DFT results

clean (0001) surface of β-Si3N4, C atom (bonded to 3 H and N; one of 4 alike) of intact adsorbed SiMe2(NMe2)2, surface concentration Γ = 0.67 nm⁻² / r2SCAN on r2SCAN+rVV10 geometries (remark: the surface is metastable, as it has a lower form; at best metastable, as a reacted form is lower) / C Bader charge (ground state) 0.16 e / C Bader charge (core-hole state, incl. hole charge) -0.84 e / Bader electron gain ΔN of the adsorbate in response to core ionization (overestimates the transferred charge) 0.17 / initial-state ΔBE(C 1s) range across like atoms (max − min) 0.65 eV
clean Pd(111), C atom (bonded to 2 O and C) of intact adsorbed acetic acid, surface concentration Γ = 0.95 nm⁻² / r2SCAN on r2SCAN+rVV10 geometries / C Bader charge (ground state) 1.59 e / C Bader charge (core-hole state, incl. hole charge) 0.36 e / Bader electron gain ΔN of the adsorbate in response to core ionization (overestimates the transferred charge) 0.83
clean AlN(10-10) surface, C atom (in C4F3; bonded to 2 C, and to N of the surface) of reacted hexafluorobutadiene (split into 3 × F (on Al) and C4F3 (on Al and N)), surface concentration Γ = 1.08 nm⁻² / r2SCAN on r2SCAN+rVV10 geometries (remark: other products may be lower) / C Bader charge (ground state) 0.74 e
bare CoSi2(111) slab whose topmost trilayer is Si–Co–Si, C atom (in a molecule with no bond to the surface; bonded to 2 H, C and Ga; one of 3 alike) of intact adsorbed GaEt3, surface concentration Γ = 0.91 nm⁻² / r2SCAN on r2SCAN+rVV10 geometries (remark: at best metastable, as a reacted form is lower; a charge-transfer final state, so the main line may lie higher) / C Bader charge (core-hole state, incl. hole charge) -1.15 e / Bader electron gain ΔN of the adsorbate in response to core ionization (overestimates the transferred charge) 0.43
hydroxylated wurtzite ZnO(0001) (5.6 bridging OH/nm²), C atom (in C2H5O; bonded to 2 H, O and C) of the adsorbed product of the step OH* + EtOH → OEt* + H2O, surface concentration Γ = 0.92 nm⁻² / r2SCAN on r2SCAN+rVV10 geometries (remark: the slab has an unscreened polarization field; the product may have lower forms) / C Bader charge (ground state) 0.58 e / C Bader charge (core-hole state, incl. hole charge) -0.53 e / Bader electron gain ΔN of the adsorbate in response to core ionization (overestimates the transferred charge) 0.18
bare Si(100), with buckled dimers (p(2×2)), C atom (in C5H5; bonded to H and 2 C, and to Si of the surface; one of 2 alike) of the adsorbed product of the step MgCp2 → Mg(C5H5)* + C5H5*, coverage 0.85 per nm² / r2SCAN on r2SCAN+rVV10 geometries (remark: the product may have lower forms; less sure, as electrons probably drifted into a level that the hole pulls down) / C Bader charge (core-hole state, incl. hole charge) -1.36 e / Bader electron gain ΔN of the adsorbate in response to core ionization (overestimates the transferred charge) 0.43
clean Al(111), C atom (in C6H5CoO; bonded to H, 2 C and Co; one of 5 alike) of the adsorbed product of the step CoCp(CO)2 → Co(C5H5)(CO)* + CO*, surface concentration Γ = 0.91 nm⁻² / r2SCAN on r2SCAN+rVV10 geometries (remark: the product may have lower forms) / C Bader charge (ground state) -0.16 e / initial-state ΔBE(C 1s) range across like atoms (max − min) 0.13 eV
Ru(0001), with a full layer of H in fcc hollows, C atom (in C12H31MoN4, which has no bond to the surface; bonded to 3 H and C; one of 6 alike) of reacted Mo(NtBu)2(NMe2)2 (turned into C12H31MoN4 (with H from the slab, with no bond to the surface)), coverage 0.63 per nm² / r2SCAN on r2SCAN+rVV10 geometries (remark: other products may be lower) / C Bader charge (ground state) -0.04 e / initial-state ΔBE(C 1s) range across like atoms (max − min) 0.64 eV
clean In0.5Ga0.5As(110) surface, C atom (bonded to H and 2 O) of intact adsorbed HCOOH, surface concentration Γ = 0.69 nm⁻² / r2SCAN on r2SCAN+rVV10 geometries (remark: the alloy is an ordered stand-in; less sure, as electrons probably drifted into a level that the hole pulls down) / C Bader charge (core-hole state, incl. hole charge) 0.43 e / Bader electron gain ΔN of the adsorbate in response to core ionization (overestimates the transferred charge) 0.74
clean W(110), C atom (bonded to H and 2 C, and to W of the surface) of intact adsorbed HfCp(NMe2)3, surface concentration Γ = 0.88 nm⁻² / r2SCAN on r2SCAN+rVV10 geometries (remark: partly dissociated, with a bond stretched by over 18%) / C Bader charge (ground state) -0.31 e / C Bader charge (core-hole state, incl. hole charge) -1.17 e / Bader electron gain ΔN of the adsorbate in response to core ionization (overestimates the transferred charge) 0.85
clean MgO(100) surface, C atom (in C5HF6O2; bonded to H and 2 C) of reacted hexafluoroacetylacetone (enol) (split into C5HF6O2 (on Mg) and H (on O)), surface concentration Γ = 0.71 nm⁻² / r2SCAN on r2SCAN+rVV10 geometries (remark: other products may be lower) / C Bader charge (ground state) -0.06 e
clean Co(0001), C atom (bonded to H and 2 C, and to Co of the surface; one of 4 alike) of intact adsorbed CoCp2, surface concentration Γ = 1.19 nm⁻² / r2SCAN on r2SCAN+rVV10 geometries (remark: partly dissociated, with a bond stretched by over 18%; at best metastable, as a reacted form is lower) / C Bader charge (ground state) -0.15 e / C Bader charge (core-hole state, incl. hole charge) -1.26 e / Bader electron gain ΔN of the adsorbate in response to core ionization (overestimates the transferred charge) 0.80 / initial-state ΔBE(C 1s) range across like atoms (max − min) 0.22 eV
hydroxylated monoclinic (-111) HfO2 with surface densities of 2.3 × 10¹⁴ cm⁻² terminal OH, 2.3 × 10¹⁴ cm⁻² bridging OH and 2.3 × 10¹⁴ cm⁻² H2O, C atom (bonded to H and 2 O) of intact adsorbed HCOOH, surface concentration Γ = 0.76 nm⁻² / r2SCAN on r2SCAN+rVV10 geometries (remark: at best metastable, as a reacted form is lower) / C Bader charge (ground state) 1.65 e
α-cristobalite SiO2(101) with 4.9 single silanols per nm², C atom (in C5H12CuNO; bonded to 3 H and N; 2.8 Å above the adsorbate-free surface's top heavy atom) of the adsorbed product of the step O-H* + Cu(dmap)2 → O-Cu(dmap)* + Hdmap (dmap = 1-dimethylamino-2-propoxo), coverage 0.61 per nm² / r2SCAN on r2SCAN+rVV10 geometries (remark: the product may have lower forms) / C Bader charge (ground state) 0.29 e / C Bader charge (core-hole state, incl. hole charge) -0.79 e / Bader electron gain ΔN of the adsorbate in response to core ionization (overestimates the transferred charge) 0.11
corundum (aluminum oxide), complex of a substitutional carbon impurity at the oxygen site and a substitutional zirconium impurity at the aluminum site, charge -1, atom: C with 3 Al at 1.86 to 1.95 Å and 1 Zr at 1.96 Å, part of the defect / r²SCAN / net Bader charge on C in the ground state -2.41 e
clean Cu(100), C atom (in C5H5; bonded to H and 2 C, and to 2 Cu of the surface) of reacted MgCp2 (split into C5H5Mg (on Cu) and C5H5 (on Cu)), surface concentration Γ = 0.99 nm⁻² / r2SCAN on r2SCAN+rVV10 geometries (remark: other products may be lower) / C Bader charge (ground state) -0.22 e / C Bader charge (core-hole state, incl. hole charge) -1.26 e / Bader electron gain ΔN of the adsorbate in response to core ionization (overestimates the transferred charge) 0.66
(010) β-Ga2O3 hydroxylated to 5.8 bridging and 5.8 terminal OH/nm², C atom (in CHO2; bonded to H and 2 O) of the adsorbed product of the step OH* + HCOOH → O2CH* + H2O, surface concentration Γ = 0.73 nm⁻² / r2SCAN on r2SCAN+rVV10 geometries (remark: the product may have lower forms) / C Bader charge (ground state) 1.62 e
bare Mo(110), C atom (bonded to 3 H and C; one of 6 alike) of intact adsorbed W(NtBu)2(NMe2)2, coverage 0.65 per nm² / r2SCAN on r2SCAN+rVV10 geometries (remark: partly dissociated, with a bond stretched by over 18%; at best metastable, as a reacted form is lower) / C Bader charge (ground state) -0.02 e / C Bader charge (core-hole state, incl. hole charge) -1.10 e / Bader electron gain ΔN of the adsorbate in response to core ionization (overestimates the transferred charge) 0.56 / initial-state ΔBE(C 1s) range across like atoms (max − min) 0.43 eV
(001)-oriented anatase TiO2 after surface hydroxylation (4.7 × 10¹⁴ terminal OH groups/cm²), C atom (in C6H16N2Ti; bonded to 3 H and N; 2.3 Å above the adsorbate-free surface's top heavy atom) of the adsorbed product of the step O-H* + O-Ti(NEtMe)3* → (O)2Ti(NEtMe)2* + HNEtMe (earlier: Ti(NEtMe)4 binds at O-H and loses NEtMe as HNEtMe), surface concentration Γ = 0.78 nm⁻² / r2SCAN on r2SCAN+rVV10 geometries (remark: the real surface's full reconstruction is left out; the product may have lower forms) / C Bader charge (ground state) 0.37 e / C Bader charge (core-hole state, incl. hole charge) -0.79 e / Bader electron gain ΔN of the adsorbate in response to core ionization (overestimates the transferred charge) 0.15
bare (0001)-oriented slab of hexagonal La2O3, C atom (bonded to H and 2 C; one of 3 alike) of intact adsorbed pyridine, surface concentration Γ = 0.83 nm⁻² / r2SCAN on r2SCAN+rVV10 geometries (remark: a little less sure, as it converged slowly) / C Bader charge (core-hole state, incl. hole charge) -1.27 e / Bader electron gain ΔN of the adsorbate in response to core ionization (overestimates the transferred charge) 0.19
4H-SiC (P63mc), Sc on Si's site next to interstitial F, 4H polytype, charge 0, on the C site with 4 Si at 1.89 Å and the Si site with 4 C at 1.88 to 1.89 Å, atom: C with 1 F at 1.43 Å and 3 Si at 1.87 Å, 1.4 Å from the defect / r²SCAN / net Bader charge on C in the ground state -1.49 e / Δq_Bader(C) relative to the pristine bulk 1.24 e